r2SCAN+rVV10 predicts that the reaction Ta-O + HBr → Ta-Br + H-O of one molecule with one Ta-O bond in Ta2O5 in non-crystalline form (state: product, site: one 2.01 Å bond selected for low TS energy, attacked Ta neighbours: 5 O, leaving O neighbours: 3 Ta, angles to the bond at O: 100°, 141°) (remark: a learned potential made the glass; the attacked bond doesn't fully break) has a distance between the attacked Ta and the leaving O of 2.24 Å, a Ta–Br_mol distance at the attacked Ta of 2.65 Å, an interatomic distance between the reacting molecule's Br and the migrating H of 1.94 Å and a distance between the leaving O and the transferred H of 1.01 Å.